DFT results

| Crystal | System | Theory | Average length of the bonds undergoing the stretching vibration [Å] |
|---|---|---|---|
| α-cristobalite SiO2(101) with 4.9 single silanols per nm² | band of the Hf-O stretch of OH bonded to Hf (mixed with the bend of OH bonded to Hf; the 3rd highest in wavenumber of 3 such; 2 modes per cell) at the reacting site before the step Hf-O-H* + SiCl4 → Hf-O-SiCl3* + HCl (earlier: HfCl4 binds at O-H and loses Cl as HCl, then H2O replaces the grafted group's Cl with OH, releasing HCl (three times)), 1.6 nm² cell | rev-vdW-DF2 | 2.028 |